Calculated properties

4H-silicon carbide (No. 186), Ga atom occupying a Si lattice site, 4H, hex. Si site, net charge -1, 1E+20 defects/cc, excl. free-carrier scattering by HSE06 (partly with r2SCAN force constants) + T-matrix and Boltzmann transport (remark: the same calculation in r2SCAN missed its lab check on dopants that give free carriers; the defect's scattering is probably a little low; from a small supercell, whose images affect the defect strongly) => average phonon-defect scattering rate at 2 THz due to force-constant changes only 0.0096 ns⁻¹, average phonon-defect scattering rate at 3 THz due to force-constant changes only 0.051 ns⁻¹, average phonon-defect scattering rate at 4 THz due to force-constant changes only 0.19 ns⁻¹, average phonon-defect scattering rate at 6 THz due to force-constant changes only 2.1 ns⁻¹, average phonon-defect scattering rate at 8 THz due to force-constant changes only 24 ns⁻¹, average phonon-defect scattering rate at 12 THz due to force-constant changes only 31 ns⁻¹